SnSi4C (Imm2), at 8 GPa / PET-OMat-S (machine-learned potential) (remark: without LO-TO splitting) / highest zone-center phonon 587 cm-1
BaSrBiBr (R-3m) / PBEsol / hole mass (harmonic mean over directions) 2.187 m_e / shear modulus (Hill average) 10.57 GPa / Young's modulus (Hill average) 27.99 GPa / elastic constant C11 40.85 GPa / elastic constant C12 23.65 GPa / elastic constant C13 20.15 GPa
MgCr2SnO6 (R3), on the lattice of MnCr2SnO6 / HSE06 / computed band gap 4.19 eV
GaIn2Zr3 (P4/mmm) / HSEsol / density of states within about 0.2 eV of the Fermi level 0.502 states/eV per atom
In2Mg2O5 (R3m) / LDA / computed smallest direct gap 1.658 eV
HgNiYSi2 (I-4m2) / LDA / lowest optical phonon at the zone centre (negative if imaginary) 78.59 cm⁻¹
B4PAsSb2 (R3m), -0.5% uniaxial strain along [11-20] / DSH / computed band gap 1.02 eV
TiAg2BeSe4 (I-42m) / r2SCAN+D3(BJ) (remark: doubtful) / static dielectric constant 12.1
Pb2Mg2S3Se (R-3m), on the lattice of Pb2Cd2S3Se / PBEsol / lowest optical phonon at the zone centre (negative if imaginary) 45.91 cm⁻¹
GaInCdSe2Te2 (C2), -2.4% uniaxial strain along [001] / AM05 / volume 30.7 Å³/atom
tetragonal IrV / HSE06 (remark: without LO-TO splitting) / highest zone-center phonon 258 cm-1
GaAl4As4Bi (I-4m2) / PBEsol / bulk modulus 64 GPa